## fragmentation of adsorbed CH3NCCH2 into CH3N and CH2C adspecies on Al-terminated Ni2Al3(10-11)
harmonic transition-state theory on rev-vdW-DF2 results
remark: this method missed its lab check on barriers; the barrier may be far too high, as the path may not begin at the reactant's lowest pose
log10 of the forward rate constant in s⁻¹ (200 °C): -3.1
log10 of the forward rate constant in s⁻¹ (300 °C): -0.3
log10 of the forward rate constant in s⁻¹ (400 °C): 1.8
log10 of the backward rate constant in s⁻¹ (300 °C, per site at unit coverages): -5.8
log10 of the reaction probability per collision from the gas (300 °C): 0.0

## SiH3N(CH3)2* → SiH2N(CH3)2* + H* over RuSi(110) in the CsCl structure type, Ru/Si-terminated, carrying 6.2 CO/nm², 0.97 nm² cell
harmonic transition-state theory on r²SCAN+rVV10//rev-vdW-DF2 results
remark: the same calculation in rev-vdW-DF2 missed its lab check on clean surfaces' barriers; the surface itself rearranges; an adsorbed state may be short-lived; may be too fast, as any rise to the separated fragments isn't counted
log10 of the forward rate constant in s⁻¹ (200 °C): 6.6
log10 of the forward rate constant in s⁻¹ (300 °C): 7.8
log10 of the forward rate constant in s⁻¹ (400 °C): 8.6

## the reaction Ru(acac)2(CO)2* → Ru(acac)2(CO)* + CO* on Ru(0001) precovered with 5.0 O per nm², 1.59 nm² cell, acac: acetylacetonate
harmonic transition-state theory on optB88-vdW//rev-vdW-DF2 results
remark: the same calculation in rev-vdW-DF2 missed its lab check on clean surfaces' barriers; may be too fast, as any rise to the separated fragments isn't counted
log10 of the forward rate constant in s⁻¹ (200 °C): 9.9
log10 of the forward rate constant in s⁻¹ (300 °C): 10.4
log10 of the forward rate constant in s⁻¹ (400 °C): 10.7

## CH3OH* → CH3* + OH* on PF3-precovered Mo(110) (3.6 PF3/nm²), 1.12 nm² cell
harmonic transition-state theory on r²SCAN+rVV10//rev-vdW-DF2 results
remark: the same calculation in rev-vdW-DF2 missed its lab check on clean surfaces' barriers
log10 of the forward rate constant in s⁻¹ (200 °C): 2.9
log10 of the forward rate constant in s⁻¹ (300 °C): 4.8
log10 of the forward rate constant in s⁻¹ (400 °C): 6.2
log10 of the backward rate constant in s⁻¹ (300 °C, per site at unit coverages): -13.1

## reaction CHC* → CH* + C* on Mo/Si-terminated tetragonal MoSi2(110)
harmonic transition-state theory on optB88-vdW//rev-vdW-DF2 results
remark: the same calculation in rev-vdW-DF2 missed its lab check on barriers
log10 of the forward rate constant in s⁻¹ (200 °C): 1.0
log10 of the forward rate constant in s⁻¹ (300 °C): 3.1
log10 of the forward rate constant in s⁻¹ (400 °C): 4.6
log10 of the backward rate constant in s⁻¹ (300 °C, per site at unit coverages): -6.0

## reaction Ir(CH2CHCHCH2)(Cp)* → Ir(CH2CHCCH2)(Cp)* + H* on Ir(111) precovered with 5.6 NH per nm², 1.61 nm² cell
harmonic transition-state theory on r²SCAN+rVV10//rev-vdW-DF2 results
remark: the same calculation in rev-vdW-DF2 missed its lab check on clean surfaces' barriers; the layer rearranges into a lower form than its reference; the layer has a lower arrangement that the search missed; counts from the reactant's rearranged layer; the top may be too high, as its layer is in a higher form than the reactant's; the search may have missed a lower arrangement of the layer; may be too fast, as any rise to the separated fragments isn't counted
log10 of the forward rate constant in s⁻¹ (200 °C): 3.6
log10 of the forward rate constant in s⁻¹ (300 °C): 5.1
log10 of the forward rate constant in s⁻¹ (400 °C): 6.2

## *SiBrCH3 decomposition to *CH3 + *SiBr over the Si-terminated (021) facet of ZrSi2 (lattice constants c < a < b)
harmonic transition-state theory on r²SCAN+rVV10//rev-vdW-DF2 results
remark: the same calculation in rev-vdW-DF2 missed its lab check on barriers
log10 of the forward rate constant in s⁻¹ (200 °C): -2.9
log10 of the forward rate constant in s⁻¹ (300 °C): -0.2
log10 of the forward rate constant in s⁻¹ (400 °C): 1.7
log10 of the backward rate constant in s⁻¹ (300 °C, per site at unit coverages): -5.4

## AlH(CH3)I(ads) → AlH(CH3)(ads) + I(ads) on Al/Cu-terminated θ-CuAl2(101)
harmonic transition-state theory on rev-vdW-DF2 results
remark: this method missed its lab check on barriers; the saddle has no imaginary mode on a rigid slab
log10 of the forward rate constant in s⁻¹ (200 °C): 12.4
log10 of the forward rate constant in s⁻¹ (300 °C): 12.4
log10 of the forward rate constant in s⁻¹ (400 °C): 12.5
log10 of the backward rate constant in s⁻¹ (300 °C, per site at unit coverages): 11.2
log10 of the reaction probability per collision from the gas (300 °C): 0.0

## the reaction Al(CH3CH(CH2)CH3)3* → Al(CH3CH(CH2)CH3)2* + CH3CH(CH2)CH3* on Al/Ni-terminated NiAl(110) precovered with 1.8 CH2CHCH2 per nm², 1.64 nm² cell
harmonic transition-state theory on r²SCAN+rVV10//rev-vdW-DF2 results
remark: the same calculation in rev-vdW-DF2 missed its lab check on clean surfaces' barriers; the barrier may be too high, as the path starts above the reactants' lowest state; the saddle has no imaginary mode on a rigid slab; the layer rearranges into a higher form than its reference, and a lower one may exist; may be too fast, as any rise to the separated fragments isn't counted
log10 of the forward rate constant in s⁻¹ (200 °C): 7.0
log10 of the forward rate constant in s⁻¹ (300 °C): 7.8
log10 of the forward rate constant in s⁻¹ (400 °C): 8.4

## Rh(CH2CHCH2)(CO)2* → Rh(CO)2* + CH2CHCH2* on Rh(211) precovered with 11.2 H atoms/nm², 1.07 nm² cell
harmonic transition-state theory on optB88-vdW//rev-vdW-DF2 results
remark: the same calculation in rev-vdW-DF2 missed its lab check on clean surfaces' barriers; may be too fast, as any rise to the separated fragments isn't counted
log10 of the forward rate constant in s⁻¹ (200 °C): 9.7
log10 of the forward rate constant in s⁻¹ (300 °C): 10.4
log10 of the forward rate constant in s⁻¹ (400 °C): 10.9
log10 of the reaction probability per collision from the gas (300 °C, if the layer doesn't block it): 0.0

## WOCl4(ads) → WCl4(ads) + O(ads) on tetragonal WSi2(112) (Si termination, Si precoverage 14.5 nm⁻²), 1.24 nm² cell
harmonic transition-state theory on rev-vdW-DF2 results
remark: this method missed its lab check on clean surfaces' barriers; the surface itself rearranges; the layer rearranges into a lower form than its reference; the barrier may be too high, as the path starts above the reactants' lowest state; the saddle has no imaginary mode on a rigid slab; the search may have missed a lower arrangement of the layer; further bonds break past the saddle
log10 of the forward rate constant in s⁻¹ (200 °C): 7.1
log10 of the forward rate constant in s⁻¹ (300 °C): 8.1
log10 of the forward rate constant in s⁻¹ (400 °C): 8.9

## the reaction Ta(CH3OH)(CH3O)2N* → Ta(CH3O)2N* + CH3OH* on N-terminated ε-TaN(10-11)
harmonic transition-state theory on rev-vdW-DF2 results
remark: this method missed its lab check on barriers; the barrier may be too low, as DFT didn't follow the whole path
log10 of the forward rate constant in s⁻¹ (200 °C): 10.3
log10 of the forward rate constant in s⁻¹ (300 °C): 10.8
log10 of the forward rate constant in s⁻¹ (400 °C): 11.2
log10 of the backward rate constant in s⁻¹ (300 °C, per site at unit coverages): 5.4